First-principles data

Compound, Symmetry, Case, Method, Remark, Result
As2Sn2Te5, P-3m1, "S replacing Te (STe) (next to 3 As), 1-in-20 replacement", r2SCAN+rVV10, -, lattice constant a 4.238 Å; lattice constant c 17.09 Å; mean distance from the doped site to its 3 nearest neighbours 2.670 Å; change in volume per atom -0.407 %
Co5Fe, R32, "Ni replacing Fe (NiFe), 1-in-4 replacement", r²SCAN, -, lattice constant a 4.283 Å; lattice constant c 12.22 Å; mean distance from the doped site to its 12 nearest neighbours 2.456 Å; change in volume per atom -0.560 %
Ti4CrCN4, C2/m, -, GGA-PBEsol, not the ground state, lattice constant a 9.809 Å; lattice constant b 2.975 Å; lattice constant c 7.237 Å
LaAgInGa, F-43m, -, r²SCAN, -, lattice constant a 7.188 Å
HfMoRhZr, F-43m, -, r²SCAN, -, lattice constant a 6.560 Å
AlCCo2Fe, P2/m, -, r²SCAN, -, lattice constant a 3.728 Å; lattice constant b 3.759 Å; lattice constant c 3.758 Å
Al2CuIrRu2, P4/mmm, "Au replacing Ru (AuRu), 1-in-8 replacement", r²SCAN, -, lattice constant a 2.976 Å; lattice constant c 8.993 Å; mean distance from the doped site to its 8 nearest neighbours 2.628 Å; change in volume per atom 1.096 %
Co3Ni3Cu4, P3m1, "Ir substituting for Co (next to 9 Co and 3 Cu), 11.1% Ir", r²SCAN, -, lattice constant a 2.498 Å; lattice constant c 20.54 Å; mean distance from the doped site to its 12 nearest neighbours 2.525 Å; change in volume per atom 1.678 %